{"compound": "Mn3Se2S4", "space_group": "Pbca, no. 61", "system": "double counting: following, bands: r2scan, kelvin: 600, wavelength: 633", "method": "r2SCAN+DMFT at 600 K with no U on the anions", "reflectivity at 633 nm (DMFT) [%]": 27, "α(633 nm) from DMFT [per μm]": 18.6, "photon energy at α = 5 × 10⁴ cm⁻¹ for an insulator in DMFT [eV]": 1.1, "DMFT-calculated solar absorptivity of the insulator at a film thickness of 200 nm [%]": 79}
{"compound": "TlLaF4", "space_group": "P4/mmm", "system": "(001) surface", "method": "r²SCAN", "specific surface energy [J/m^2]": 0.1}
{"compound": "Tb2GeSi", "space_group": "Amm2, no. 38", "method": "PBEsol", "shear modulus G [GPa]": 65, "modulus of elasticity in tension [GPa]": 158}
{"compound": "Sc4P3S", "space_group": "Cmmm, no. 65", "method": "r2SCAN+rVV10, for the best-conducting or the mean polarisation", "remark": "above a zero of ε1 at 1.06 eV that is too damped to count", "ħω_p of the lowest plasmon (most conductive polarisation or polarisation average) [eV]": 18.23}
{"compound": "Pb2HfZrO6", "space_group": "R3", "system": "carriers: holes", "method": "HSE06", "minimum effective mass of holes over all directions at the HSE06 level [m0]": 0.89, "HSE06 hole effective mass along the heaviest direction [m0]": 0.90, "assured hole DOS mass m_dh calculated with the HSE06 hybrid functional [m0]": 2.24, "hole Fermi surface complexity factor (HSE06)": 3.9, "assured hole Fermi surface complexity factor (HSE06)": 3.9, "minimum vertical separation between the two highest valence bands near the VBM (HSE06) [eV]": 0.59}
{"compound": "Mg3FeO4", "space_group": "C2/m", "method": "r2SCAN+U", "mean atomic volume [Å³ per atom]": 10}
{"compound": "SnAu2BaS4", "space_group": "C2221, no. 20", "method": "HSE06", "calculated minimum direct band gap [eV]": 1.82}
{"compound": "Bi4SeS2", "space_group": "R-3m, no. 166", "method": "r2SCAN+rVV10", "Drude plasma frequency for E ∥ a [eV]": 1.52, "plasma frequency ω_p along b [eV]": 1.52, "unscreened plasma frequency along c [eV]": 0.84, "largest principal plasma frequency [eV]": 1.52}